DFT results

PET-OMat-S (machine-learned potential) predicts that As<sub>4</sub>CdSi<sub>2</sub>Zn (I-4, tetragonal) has a polycrystalline shear modulus in the Voigt-Reuss-Hill approximation of 35.05 GPa, an isotropic Young's modulus in the Voigt–Reuss–Hill (VRH) scheme of 88.47 GPa, an elastic tensor component C<sub>11</sub> of 95.80 GPa, an elastic tensor component C<sub>12</sub> of 44.56 GPa, an elastic tensor component C<sub>13</sub> of 46.93 GPa and an elastic tensor component C<sub>33</sub> of 89.45 GPa. PBEsol predicts that Ag<sub>2</sub>As<sub>2</sub>CaSr (P-3m1, trigonal) (remark: without LO-TO splitting) has a highest phonon wavenumber at q = 0 (without LO–TO splitting) of 203 cm⁻¹. r2SCAN predicts that K incorporated on the Ta sublattice (KTa) (6-fold site) in epsilon-NTa (P-62m, hexagonal) (1 in 18) has an a-axis length of 5.237 angstrom, a c-axis lattice parameter of 2.936 angstrom, a mean distance between the dopant and its 6 nearest neighbours of 2.346 angstrom and a relative change in mean atomic volume of 2.320 %. r2SCAN predicts that Cu<sub>2</sub>Mg<sub>3</sub>PtY<sub>3</sub> (P-62m, hexagonal) has a N(E) within ~0.4 eV of E<sub>F</sub> of 0.849 states/eV per atom. PBEsol predicts that AgLaSSrTe<sub>2</sub>(010) (Cmcm, orthorhombic) (14.4 Å film) has an EA of 2.7 eV. PBEsol+DMFT gives the (100) surface of MgMnSi (P4/nmm) (3.8 Å film) a largest persistent d-electron local moment in the paramagnet of 2.982 Bohr magnetons and a highest instantaneous on-site magnetic moment of the d electrons of 3.240 Bohr magnetons. HSE06 gives La incorporated on the Y sublattice (LaY) (site 3 of 3) in N<sub>6</sub>ScY<sub>5</sub> (C2/m, monoclinic) (1 in 15) a calculated largest energy gap near the Fermi level of 1.130 eV and a calculated HOMO-LUMO energy gap ΔE<sub>HL</sub> of 1.130 eV. HSE06 gives CuMgSb (P6<sub>3</sub>mc, hexagonal) a calculated bandgap of 0.0 eV. HSE06 predicts that Ca<sub>2</sub>Cl<sub>5</sub>Rb(100) (Immm, orthorhombic) (8.4 Å film) has a calculated bandgap of 5.8 eV. HSEsol gives La<sub>4</sub>RuZn<sub>2</sub> (C2/m, monoclinic) a calculated bandgap of 0.0 eV. vdW-DF2 predicts that BiNa<sub>3</sub>(0001) (P-3c1, trigonal) (14.4 Å film) has an E<sub>vac</sub> − E<sub>F</sub> of 3.2 eV. MACE-MPA-0+D3(BJ) (machine-learned potential) predicts that AlGa<sub>3</sub>Mg<sub>4</sub>S<sub>10</sub> (Cm, monoclinic) has a bulk modulus K of 50 GPa. r²SCAN+SOC predicts that the (10-10) surface of LaPdIn (P-62m) (13.1 Å film) (remark: doubtful: it includes the strain energy of another functional's geometry) has a specific surface energy of 1.1 J/m2. SevenNet-0 (machine-learned potential) gives the (11-20) surface of CaHfO3 (R-3) (5.5 Å film) a specific surface energy of 1.1 J/m2. rVV10 gives Hf<sub>4</sub>S<sub>2</sub>Se<sub>5</sub>Te (P3m1, trigonal) a N(E) within ~0.4 eV of E<sub>F</sub> of 0.173 states/eV per atom. LDA gives S<sub>4</sub>SnV(110) (Imma, orthorhombic) (7.4 Å film) (remark: doubtful) a spin polarisation near the Fermi level of 52.18 %.